First-principles data

* (111) face of bare silver, ordered monolayer of the phosphonic acid C7H9O3P (R-PO(OH)2 → RPO3H* + ½ H2, R = benzyl): BEEF-vdW on rev-vdW-DF2 geometries (remark: this kind of calculation missed its lab check) packing density with the lowest energy per molecule among 3.47, 3.97 and 4.63 3.47 molecules/nm²
* pristine (1-102) face of the α polymorph of Al₂O₃, ordered monolayer of the amine C4H11N (R-NH2 → RNH2*, R = butyl): r2SCAN+rVV10 on rev-vdW-DF2 geometries (remark: this kind of calculation missed its lab check) molecular surface concentration (2.74 or 4.11, whichever has the lower energy per molecule) 2.74 molecules/nm²
* (111) face of bare gold, ordered monolayer of the phosphonic acid C4H11O3P (R-PO(OH)2 → RPO3* + H2, R = butyl): optB88-vdW on rev-vdW-DF2 geometries (remark: this kind of calculation missed its lab check; without the herringbone reconstruction) packing density with the lowest energy per molecule among 3.43, 3.92 and 4.58 3.43 molecules/nm²
* bare tetragonal SrTiO3(001), SrO-ended, ordered monolayer of the phosphonic acid C4H11O3P (R-PO(OH)2 → RPO3H* + H*, R = butyl, H* on a surface anion): r2SCAN+rVV10 on rev-vdW-DF2 geometries (remark: this kind of calculation missed its lab check; at one density or more, protons moved, so the layer isn't quite the equation's product; at one density or more, includes a rearrangement of the surface) packing density with the lowest energy per molecule among 2.2, 3.3 and 4.95 2.20 molecules/nm²